[LC-ωPBE-D3(BJ)/SMD//B3LYP-D4] aqueous cleavage of the Si-O bond of Si(OH)₃-OC(O)CH₃ (a cluster model of deposited SiO₂) by H₃PO₄, 3 additional explicit water molecules, 1 M etchant, associative mechanism (remark: this method missed its lab check; in ωB97M-V/SMD it lies below a neighboring minimum, so is no barrier from that side): Gibbs free energy of TS2 (Si–O bond cleavage with 2 H transfers) relative to the separated reactants at 25 °C = 19.8 kJ mol⁻¹
[ωB97M-V//r2SCAN+rVV10] hexacoordinate site on the (100) face of ScF₃, reaction Sc* + 3 F* + 2 Si(CH3)3(OCH3)(g) → Sc vacancy + ScF(OCH3)2(g) + 2 SiF(CH3)3(g) at a top Sc atom (originally bonded to 6 F), cell area 1.62 nm² (remark: r2SCAN+rVV10 missed its lab check on which materials etch; includes a rearrangement of the surface; the vacancy's form may be peculiar to r2SCAN+rVV10): ΔE_rxn per atom removed (overall reaction) = 4.57 eV
[r²SCAN] carborundum (SiC) (P6₃mc, No. 186), Ni interstitial at the Si core of the vacancy-type Frank partial, 4H, 1/4[0001] Burgers vector, ⟨11-20⟩ line, (0001) fault, lowest core configuration found, one defect per 12.3 Å of dislocation line: distance between Ni and its closest neighboring atom at the core, charge +1 = 2.12 angstrom, Löwdin atomic charge of Ni at the dislocation core (defect charge state +1) = 0.55 e, separation between the most favourable binding site and the centre of the dislocation core in charge state +1 = 1.2 angstrom, excess Voronoi volume, in the undecorated dislocation core, of the lowest-energy site for defect charge +1 = 12.6 %
[LAK on r2SCAN geometries] amorphous Ga-Zn oxide (Ga:Zn = 1:2), O atom (bonded to 4 Zn; 3.97 Å from the defect) at interstitial H (charge +1; as a hydroxyl; nearest metals Ga at 2.4 Å, Zn at 2.4 Å, Zn at 2.5 Å, Zn at 2.9 Å and Zn at 3.0 Å) (remark: such values missed their lab check; a learned potential made the glass; includes a lasting rearrangement of the glass; the sign means little, as η is near 1): ¹⁷O quadrupolar coupling constant C_Q = -2.28 MHz
[HISS] interstitial B atom in the vicinity of the SiO₂/Si₃N₄ interface, 1.1 Å into the amorphous Si3N4 from interface 2, bonded to 1 N + 2 O at charge +3, bonded to 1 N + 1 O + 1 Si at charge -1 (remark: one site in one model; shallow levels aren't counted; includes a wider rearrangement of the stack; its rebonding leaves an atom further out short of a bond): preferred charge state for a Fermi level at the valence band top of amorphous Si₃N₄ = 3 e, defect charge state with the Fermi level at the conduction band edge of amorphous Si₃N₄ = -1 e
[PBEsol ΔSCF on r2SCAN geometries] β-Ga2O3 (C2/m), Ge on Ga's site next to Mg on Ga's site, charge 0, on the Ga site with 4 O at 1.84 to 1.87 Å and the Ga site with 6 O at 1.94 to 2.07 Å, atom: Ge with 4 O at 1.74 to 1.79 Å, part of the defect (remark: such values missed their lab check): Ge 2p XPS chemical shift vs. Ge on the Ga site (q = +1) = -0.41 eV
[ωB97M-V//ωB97X-D3(BJ)] gas-phase dissociation Ti(NMe2)3(SMe)⁺ → Ti(NMe2)3 + SMe⁺ (rearranged) (remark: not checked against measurements): ΔE_diss(0 K) = 3.92 eV
[optB88-vdW//rev-vdW-DF2] reaction Ru(dmpd)2* → Ru(CH3C(CH2)CC(CH2)CH3)(dmpd)* + H* on Ru(10-11), dmpd: 2,4-dimethylpentadienyl (remark: the same calculation in rev-vdW-DF2 missed its lab check; the barrier may be far too high, as the path may not begin at the reactant's lowest pose): intrinsic activation energy of the surface step, from the adsorbed reactant = 0.87 eV, ETS relative to the gas-phase reactant = -0.94 eV
[r²SCAN] calcia (CaO) (Fm3̄m, No. 225), (1 0 0)-oriented surface, 16.8 Å slab relaxed with 1×1 in-plane periodicity, cleavage between atomic layers 2.40 Å apart, Ca and O exposed on both faces, at the outermost Ca site: outward displacement from the ideal bulk position = -0.03 angstrom, in-plane displacement from the bulk position = 0.00 angstrom, QTAIM atomic charge = 1.54 e, nearest Ca–O separation = 2.357 angstrom
[harmonic transition-state theory on RPBE//rev-vdW-DF2] loss of one H atom from adsorbed (CH₃)₃CNH₂ to the Mo(110) surface, leaving CH₃C(CH₂)(CH₃)NH₂* and H*, at a CO precoverage of 10.7 per nm², A = 1.12 nm² (remark: any barrier to entering the layer is left out; may be too fast, as any rise to the separated fragments isn't counted): log10(sr) at 300 °C, with sr the reactive sticking coefficient without blocking by the layer = -33.9
[LAK on r2SCAN geometries] amorphous ternary oxide containing gallium and zinc in a mole ratio of 1 to 1, O atom (bonded to 2 Ga and 1 Zn at 1.86 to 1.93 Å), pristine, quenched model 7 (remark: such values missed their lab check; a learned potential made the glass): ¹⁷O quadrupolar coupling constant C_Q = 4.62 MHz
[LDA] antipolar orthorhombic (Pbca) Hf0.5Zr0.5O2 with Ba on 3.12% of the cation sites and compensating vacancies on 1.56% of the O sites, clamped to the polar phase's (001) plane at -1% biaxial strain, in its own lowest orientation, one quasi-random Zr16Hf15BaO63 cell (remark: not checked against measurements): short lattice constant of the pseudocubic cell = 4.949 angstrom, intermediate axis length of the pseudocubic unit cell = 5.073 angstrom, largest pseudocubic lattice parameter = 5.165 angstrom
[r²SCAN] amorphous mixed oxide of indium, gallium and zinc in the atomic proportions 3:2:1, O atom (of a hydroxyl; neighbours Ga at 1.90 Å (which has 4 O), Zn at 2.00 Å (5 O); H at 1.000 Å; 1.0 Å from the defect) at interstitial H (charge +1; as a hydroxyl; nearest metals Ga at 2.2 Å, Ga at 2.4 Å, Zn at 2.5 Å, In at 3.0 Å and In at 3.0 Å) (remark: not checked against measurements; a learned potential made the glass; without the cell's charged background, about 0.2 eV higher per unit of positive charge; with the core hole its sign may differ): ΔEB(O 1s, initial state) with respect to the pristine-film O average = 0.78 eV, initial-state O 1s core-level shift (CLS) from the same atom's binding energy in the pristine structure = 0.97 eV
[rev-vdW-DF2] La₂O₃(0001) (hexagonal, hydroxylated, 10.0 OH/nm²), band of the O-H stretch of OH bonded to two La (one mode per cell) at the reacting site after the step O-H* + MoO2Cl2 → O-MoO2Cl* + HCl, simulation cell of 1.2 nm² (remark: one of several forms of this termination; the product may have lower forms): average length of the stretching bonds = 0.972 angstrom
[r2SCAN+rVV10] monoclinic (P21/c) HfO2 with Sc on 3.12% of the cation sites and V on 3.12% of the cation sites, stress-free, one quasi-random Hf30ScVO64 cell: monoclinic angle = 99.3 degrees, volume/cation = 34.06 Å^3
[LAK ΔSCF on r2SCAN geometries] amorphous ternary oxide containing indium and zinc in a mole ratio of 1 to 3, nearest metal to an H on metal at an O vacancy holding one H (charge +1) (remark: not checked against measurements; a learned potential made the glass; some sites aren't minima in HSE06; some sites include a lasting rearrangement of the glass): 1-standard-deviation spread of the Zn 2p XPS chemical shift over the 20 sites at which that atom is zinc = 0.25 eV
[harmonic transition-state theory on rev-vdW-DF2] MoF₆* ⟶ MoF₅* + F* on a 14.8 nm⁻² F-precovered, Si-terminated Mo₃Si(110) surface, A = 1.35 nm² (remark: this method missed its lab check on clean surfaces' barriers; the surface itself rearranges; the layer has a lower arrangement that the search missed; the saddle has no imaginary mode on a rigid slab; the layer rearranges into a higher form than its reference, and a lower one may exist; may include a further rebuilding of the surface): log10(k1/s⁻¹), forward step, T = 200 °C = 6.5, log10(k1/s⁻¹), forward step, T = 300 °C = 7.5, log10(k1/s⁻¹), forward step, T = 400 °C = 8.3
[PBEsol ΔSCF on HSE06 geometries] SiO₂/Si(001), O atom (bonded to 1 Si at 1.60 Å and 1 Al at 1.67 Å with an angle of 140°; bonded to the added Al; 3.7 Å into the amorphous SiO2 from the interface) at a Si dangling bond (backed by three O) with Al in place of the Si (charge 0; 3.2 Å into the amorphous SiO2 from the interface) in a stack (remark: atoms' shifts narrowly missed their lab check; one small model of the interface): O 1s BE shift vs. the same atom without the defect = -0.34 eV, initial-state component of the O 1s CLS vs. the same atom in the defect-free cell = -0.29 eV, final-state contribution to the O 1s core-level shift relative to the same atom without the defect = -0.05 eV
[PBE0-D3(BJ)//ωB97X-D3(BJ)] gaseous RuCl2I2 (remark: a ground state's spin is unsure): ΔE(singlet → triplet) = 5.8 kJ mol⁻¹, energy of the quintet relative to the singlet = 12.2 kJ/mol
[HSE06 (partly with r2SCAN force constants) + T-matrix and Boltzmann transport] indium(III) phosphide (InP), point defect As_In, net charge: +1, unpaired electrons: 1, free-carrier scattering omitted (remark: the same calculation in r2SCAN missed its lab check on dopants that give free carriers; the defect's scattering is probably a little low; leaves out scattering by the defect's spin or reorientation; from a small supercell, whose images affect the defect strongly): κ_lat(300 K) at a defect concentration of 1×10¹⁷ cm⁻³ = 70.8 W/(m·K), phonon heat conductivity for 1 × 10¹⁸ defects per cubic centimetre at 300 K = 64.4 W/(m·K), phononic thermal conductivity at 300 K with 1 × 10¹⁹ defects per cubic centimetre = 43.5 W/(m·K), κph (T = 300 K, N_def = 1 × 10²⁰ cm⁻³) = 20.4 W/(m·K), lattice thermal conductivity at 300 K for a defect concentration of 1 × 10²¹ cm⁻³ = 7.76 W/(m·K)
[transition-state theory with Eckart tunneling on ωB97M-V//ωB97X-D3(BJ) (ωB97X-V for some structures)] gas-phase silylation Ni(dmap)2 + SiH2Cl2 → Ni(SiHCl2)(dmap) + Hdmap, Hdmap: 1-dimethylamino-2-propanol, dmap: 1-dimethylamino-2-propoxide (remark: not checked against measurements; needs a change of spin, so may be far slower; another path, which needs no crossing of spins, may set the rate): base-10 logarithm of the probability of reaction per collision on the triplet surface at 100 °C in the high-pressure limit = -13.5, base-10 logarithm of the probability of reaction per collision on the triplet surface at 200 °C in the high-pressure limit = -11.0, base-10 logarithm of the probability of reaction per collision on the triplet surface at 300 °C in the high-pressure limit = -10.0, base-10 logarithm of the probability of reaction per collision on the triplet surface at 400 °C in the high-pressure limit = -9.3
[a mean-field microkinetic model on optB88-vdW//rev-vdW-DF2 (worse than guessing on published processes)] thermal ALD of RhAl on Al/Rh-terminated RhAl(110) from RhF6, then Al(CH3)2Cl, then H2, doses: 10 Pa for 2 s then 100 Pa for 10 s then 100 Pa for 10 s, with 5 s purges (remark: this model missed its lab check; saturation is unsure, as dense layers rebuild the surface; no growth of RhAl, with solid AlF3 favoured; that may be false, as this functional puts deposition too far uphill; a gap in growth may be false, as a full layer can jam in the model; the cycles swing, perhaps falsely, and their mean is taken): net GPC (Al, 200 °C) = 0.11 atoms/nm², net GPC (Rh, 200 °C) = 0.11 atoms/nm²
[RPBE//r2SCAN+rVV10] pristine AlN(101̄0), etch step CCl4(g) → CCl3 (on 2 Al) + Cl (on 1 Al), where the CCl3 is held only through its Cl, with no bond from its C to the surface (CCl4 breaking its C-Cl bond), in-plane cell area of 0.93 nm² (remark: not checked against measurements; a far lower form of the product probably exists): reaction energy from separated reactants to product = -0.05 eV
[r²SCAN] Ba-doped, O-deficient tetragonal Hf₀.₇₅Zr₀.₂₅O₂ (P42/nmc) with Ba on 6.25% of cation sites and compensating vacancies on 3.12% of O sites, relaxed lattice parameters and positions (zero stress), one Hf₂₃Zr₇Ba₂O₆₂ SQS, no configurational averaging (remark: the same calculation in r2SCAN+rVV10 missed its lab check; the tetragonal cell is distorted, and is tetragonal only on average; linear only in small fields): one third of the trace of the static dielectric tensor at fixed strain = 29.2, lowest principal low-frequency permittivity at constant strain, electronic plus ionic = 23.2, second-largest principal static permittivity at constant strain = 29.7, largest principal static εr at constant strain = 34.6
[r2SCAN+rVV10] α-cristobalite SiO₂(101) surface with 4.9 NH₂ groups per nm², etch step (*O)SiF3 + HF(g) + H2O(g) → *OH + H2O(g) + SiF4(g) (HF breaking the last Si-O back bond, with H2O as the proton's relay; once the site has reacted with 2 HF), in-plane cell area of 1.63 nm² (remark: the saddle covers only a later part of the step; the surface is metastable, as it has a lower form; so low a frequency is only rough): transition-state imaginary frequency ν‡ (lower limit) = 108 cm^-1
[rev-vdW-DF2] the reaction HCl* + O* → OH* + Cl* on Ni(111) (remark: not checked against measurements): ΔE of reaction with adsorbates at infinite separation = -1.47 eV
[r2SCAN+rVV10 on rescaled r2SCAN geometries] iridium monosilicide (IrSi) (Pnma, No. 62), P bound to the Ir vacancy, 5-fold Ir-coordinated P, one Si transferred from the Si to the Ir sublattice, relative to the defect-free host, chemical potentials from gaseous P2 and pure Ir (remark: not checked against measurements): solution energy without ZPE correction = 0.84 eV, ZPE-corrected solution energy (ZPE from r2SCAN) = 0.88 eV
[RPBE + harmonic transition-state theory on rescaled r2SCAN geometries and vibrations] cobalt monosilicide (CoSi) (P2₁3, No. 198), interstitial chlorine (Clᵢ) diffusion (remark: not checked against measurements; the small cell strains the interstitial, raising its energy; the small cell strains the saddle, raising its energy; one saddle of the network is mostly a move of host atoms, with an assumed prefactor; an unconverged hop may be higher; a lower path may have been missed; most of the impurity would be trapped at vacancies, so a measured diffusivity would be lower): base-10 logarithm of the diffusivity D (m²/s) at 100 °C = -15.0, base-10 logarithm of the diffusivity D (m²/s) at 400 °C = -11.7, base-10 logarithm of the diffusivity D (m²/s) at 800 °C = -10.1, activation energy for diffusion from the Arrhenius slope at 400 °C = 0.55 eV, common logarithm of the diffusion frequency factor D₀ in m²/s at 400 °C = -7.5
[r2SCAN with HSE06 band edges] cubic cadmium(II) sulfide (F4̄3m, No. 216), point defect Bi_S, μi = μi(pure element) for every species (remark: not checked against measurements): formation energy ΔEf with the Fermi level at the center of the bandgap = 3.28 eV, stable charge state q at midgap EF = 0.00 e
[r2SCAN on r2SCAN+rVV10 geometries] bare W(110), O atom (bonded to H, and to 3 W of the surface) of intact adsorbed OH, coverage 0.88 per nm²: ground-state QTAIM charge of O = -1.35 e, final-state partial charge on O from Bader analysis, including the charge of the core hole = -0.92 e, change in adsorbate Bader electron population from the ground state to the core-hole state (overestimates electron transfer) = 0.45
[r2SCAN molecular dynamics] ordered In₀.₅Ga₀.₅As, lattice As atom given an initial recoil energy, CuAu-ordered zinc blende lattice, site with 2 Ga and 2 In neighbours, 144-atom simulation cell at 0 K, 9.95 eV recoil launched about 3° from [11̄1] and 5° from the nearest bond direction, its line passing 0.2 Å from the Ga atom 2.5 Å in front, single trajectory: time at which the potential energy reaches its maximum = 234.6 fs, PKA displacement at the potential energy maximum = 0.29 angstrom, shortest As-As interatomic distance in the supercell during the trajectory = 3.13 angstrom, As–Ga distance of closest approach in the simulation cell = 1.78 angstrom, As–In distance of closest approach in the simulation cell = 2.25 angstrom, shortest Ga-Ga interatomic distance in the supercell during the trajectory = 2.60 angstrom
[r²SCAN] Ru diffusion along the Σ11 (113)[11̄0] symmetric tilt grain boundary in fcc Rh (remark: this method missed its lab check; not relaxed in its magnetic state): activation enthalpy of diffusion in the [332̄] direction, including any defect formation enthalpy = 3.49 eV, activation energy in the easiest direction minus the bulk value = -1.36 eV, Qgb,min − Q_bulk + E_seg = -1.37 eV